DFT results

Calculations on an O atom (neighbours Zn at 2.16 Å (which has 4 O), Zn at 2.27 Å (4 O), In at 2.30 Å (5 O), In at 2.35 Å (6 O), In at 2.40 Å (6 O)) in amorphous indium-zinc oxide (1:1 In:Zn) (defect-free quenched configuration #4) with LAK ΔSCF on r2SCAN geometries (remark: not checked against measurements; a learned potential made the glass) yield an O 1s core-level binding energy shift relative to the O average in the defect-free film of -0.19 eV.

With DD-PBE0 on HSE06 geometries, we obtain for a B atom occupying a Si lattice site in beta-silicon carbide (3C polytype, charge 0, spin 1/2, about C3v symmetry, nucleus: Si with 4 C at 1.86 to 1.90 Å, 1.86 Å from the atom with the most spin, mean of 3 alike) (remark: the isotropic part lacks core polarization) an isotropic hyperfine constant a(²⁹Si) of 24.1 MHz and a silicon-29 dipolar hyperfine coupling constant (A∥ − A_iso)/2 of 0.54 MHz.

With r2SCAN+rVV10, we obtain for one He atom in a-SiCN:H with 39 at.% H (modeled as Si36N22C28H54) (static, min.-energy site, 1 cell, d(center–nearest atom) = 2.68 Å in pristine glass, min. contact d(He···H) = 2.68 Å) (remark: the glass is a bond-switching model) an atoms-in-molecules (AIM) charge on helium of -0.01 e, a largest single-atom displacement of the glass network of 0.01 Å and a ΔE_strain of the amorphous host of 0.00 eV.

With LAK + Landauer transport, we obtain for the interface between NaCl-type ZrN(001) and fcc Rh(111) (sequence from the lowest layer up, 3:5 near-coincidence of surface cells, strains within 1.2%, 14° rotation between one crystal's close-packed rows and the next's) (remark: the same calculation in r2SCAN missed its lab check on sharp joins of pure metals; an idealized interface) a resistance-area product of 9.28 fΩ m², a mean probability of reflection for electrons arriving from the underlying ZrN of 90.4 %, a mean electron reflectivity seen from the upper Rh of 95.5 % and an area-normalised Landauer conductance, G/A of 0.1002 ×10¹⁵ S/m².

With HSE06 hybrid DFT, we obtain for the polar Pca2₁ phase of HfO2 with 12.5 cat.% Sm and compensating vacancies on 3.12% of O sites (fully relaxed, single Hf28Sm4O62 SQS) (remark: not checked against measurements; 4f levels left out) a calculated energy gap (counting any defect levels) of 5.38 eV.

Calculations on a Hf atom (bonded to 4 O, and to O of the surface) of intact adsorbed Hf(OMe)4 on amorphous SiO2 with 4.1 OH groups/nm² (surface coverage 0.69 nm⁻²) with r2SCAN+rVV10 (remark: one small patch, and a learned potential made the glass; the surface is metastable, as it has a lower form) yield a distance from Hf to its nearest bonded O neighbour of 1.89 Å, a longest Hf–O bond length of 2.10 Å, an adsorbate–surface Hf–O bond length of 2.35 Å and a z coordinate relative to the highest non-hydrogen atom of the slab without adsorbate of -0.6 Å.

Calculations on the gas-phase dissociative electron attachment e⁻ + AlMe(NiPr2) → AlMe + NiPr2⁻ with r2SCAN-D4//ωB97X-D3(BJ) (remark: not checked against measurements) yield a thermochemical threshold at 0 K of 1.76 eV.

Calculations on the etch reaction InF3(s) + pyridine(g) → InF3(py)(g) (py = pyridine) of bulk InF3 (R-3c) with ωB97M-V//r2SCAN+rVV10 (remark: only r2SCAN+rVV10 has a lab check's verdict) yield a ΔE_overall per atom removed of 1.86 eV.